DFT results

We ran r2SCAN on a Nb5Mn3(100) slab (P4/mmm) (top layer half a plane of Nb2Mn2, then Nb3Mn) and found that its outer atoms move out from slab middle (Nb) is -0.20 Å and its outer atoms move out from slab middle (Mn) is -0.37 Å.

When a Ca4N2S(001) slab (Cmcm) (top layer Ca, then N and, on the other side, top layer CaS, then Ca) is calculated with r2SCAN, the mean surface energy is 0.84 J/m², the empty surface states below conduction bottom is 0.56 eV and the mean tensile surface stress averaged over directions is 0.1 N/m.